Calculated properties

Within PBEsol, La5Pb3 (space group #193) is found to have a density of electronic states g(E) within roughly 0.4 eV on either side of the Fermi level of 1.093 states/eV per atom. ZrWSn2Se4S4 (space group C2/m) (+1.5% biaxial strain in the (100) plane) was studied in WC (remark: doubtful: the average over energy may be far from the value at the Fermi level itself, and can even change the other way), where its density of electronic states g(E) within roughly 0.4 eV on either side of the Fermi level equals 0.431 states/eV per atom. MnFe2Pt4Pd5 (space group Pmmm) was studied in LAK, where its density of electronic states g(E) within roughly 0.4 eV on either side of the Fermi level equals 0.517 states/eV per atom, its spin polarization P close to the Fermi level equals -36.32 % and its largest local spin magnetic moment μ_spin equals 4.059 Bohr magnetons. Within PBEsol, TaNbC2 (space group Fd-3m) is found to have a density of electronic states g(E) within roughly 0.4 eV on either side of the Fermi level of 0.330 states/eV per atom. germanium carbide (space group #6) was studied in PBE, where its density of electronic states g(E) within roughly 0.4 eV on either side of the Fermi level equals 0.230 states/eV per atom. Within PBEsol, HfZr2TaN4 (space group #156) is found to have a density of electronic states g(E) within roughly 0.4 eV on either side of the Fermi level of 0.318 states/eV per atom. V5Ge3 (space group I4/mcm) was studied in PBE, where its density of electronic states g(E) within roughly 0.4 eV on either side of the Fermi level equals 0.814 states/eV per atom. SnCSe4 (space group #5) (7.5 GPa) was studied in PBEsol, where its density of electronic states g(E) within roughly 0.4 eV on either side of the Fermi level equals 0.398 states/eV per atom.